[PBEsol on rescaled r2SCAN geometries] Mo (space group Im-3m), (100) cleavage through a layer of substitutional Nb on Mo sites, niobium sheet concentration 2.52/nm², equivalent to 1 in every 4 primitive planar cells, neutral supercell, split at an interlayer distance of 1.58 Å (remark: the same calculation in r2SCAN missed its lab check; may be of another magnetic state): change in relaxed work of separation per Nb atom (bulk-to-surface segregation energy, negative if embrittling) = -0.12 eV, change in relaxed work of separation ΔW_sep/W_sep,0 relative to the pure crystal = -0.7 %